DD-PBE0 run on O-vacancy defect in an a-In-Ga-O film composition of In:Ga = 3:1 (atomic), 180-atom sample no. 1, Fermi level at the conduction band minimum, against ½O2 (remark: a learned potential made the glass; not checked against measurements) finished: combined formation (lowest) and long-range migration energy, E_f + Eb, in the +2 charge state = 3.36 eV
HSE run on V_O in a-In-Ga-Zn-O (In:Ga:Zn = 2:1:2), 161-atom sample no. 2, Fermi level at the conduction band minimum, against ½O2 (remark: a learned potential made the glass; not checked against measurements) finished: combined formation (lowest) and long-range migration energy, E_f + Eb, in the +2 charge state = 3.19 eV
HSE run on interstitial H in amorphous In-Ga-Zn oxide (In:Ga:Zn = 3:1:2), 168-atom sample no. 2, Fermi level at the conduction band minimum, against ½H2 (remark: a learned potential made the glass; the activation energy is too high, to judge by measurements; the highest saddle's energy is only estimated) finished: combined formation (lowest) and long-range migration energy, E_f + Eb, in the +1 charge state = 0.02 eV
HSE06 (relaxed in HSE06) run on V_O in a-In-Ga-Zn-O (In:Ga:Zn = 1:4:1), 174-atom sample no. 8, Fermi level at the conduction band minimum, against ½O2 (remark: a learned potential made the glass; not checked against measurements) finished: combined formation (lowest) and long-range migration energy, E_f + Eb, in the +2 charge state = 4.26 eV
HSE06 (relaxed in HSE06) run on V_O in a-In-Ga-Zn-O (In:Ga:Zn = 2:3:1), mean over samples, Fermi level at the conduction band minimum, against ½O2 (remark: a learned potential made the glass; not checked against measurements) finished: combined formation (lowest) and long-range migration energy, E_f + Eb, in the +2 charge state = 3.75 eV
r²SCAN run on an O vacancy in amorphous Ga2O3, 180-atom sample no. 4, Fermi level at the conduction band minimum, against ½O2 (remark: a learned potential made the glass; not checked against measurements; corrected for the glass's own relaxation; a lower path may be missing) finished: combined formation (lowest) and long-range migration energy, E_f + Eb, in the +2 charge state = 4.78 eV
HISS run on V_O in a-In-Ga-Zn-O (In:Ga:Zn = 1:2:1), 171-atom sample no. 6, Fermi level at the conduction band minimum, against ½O2 (remark: a learned potential made the glass; not checked against measurements) finished: combined formation (lowest) and long-range migration energy, E_f + Eb, in the +2 charge state = 4.95 eV
DD-PBE0 run on V_O in a-In-Ga-Zn-O (In:Ga:Zn = 1:3:6), 154-atom sample no. 2, Fermi level at the conduction band minimum, against ½O2 (remark: a learned potential made the glass; not checked against measurements; corrected for the glass's own relaxation) finished: combined formation (lowest) and long-range migration energy, E_f + Eb, in the +2 charge state = 5.18 eV
HISS run on H interstitial in amorphous In-Ga-Zn-O (In:Ga:Zn = 2:2:1), 168-atom sample no. 3, Fermi level at the conduction band minimum, against ½H2 (remark: a learned potential made the glass; the activation energy is too high, to judge by measurements) finished: combined formation (lowest) and long-range migration energy, E_f + Eb, in the +1 charge state = 0.82 eV
r²SCAN run on interstitial H in amorphous InGaZnO4 of low density (5.53 g/cm³), 168-atom sample no. 1, Fermi level at the conduction band minimum, against ½H2 (remark: a learned potential made the glass; the activation energy is too high, to judge by measurements) finished: combined formation (lowest) and long-range migration energy, E_f + Eb, in the +1 charge state = 0.26 eV
HSE run on interstitial H in non-crystalline In-Zn oxide of metal ratio In:Zn = 5:1, mean over samples, Fermi level at the conduction band minimum, against ½H2 (remark: a learned potential made the glass; the activation energy is too high, to judge by measurements) finished: combined formation (lowest) and long-range migration energy, E_f + Eb, in the +1 charge state = -0.35 eV
HISS run on H interstitial in amorphous In-Ga-Zn-O (In:Ga:Zn = 1:1:2), 162-atom sample no. 8, Fermi level at the conduction band minimum, against ½H2 (remark: a learned potential made the glass; the activation energy is too high, to judge by measurements) finished: combined formation (lowest) and long-range migration energy, E_f + Eb, in the +1 charge state = 0.62 eV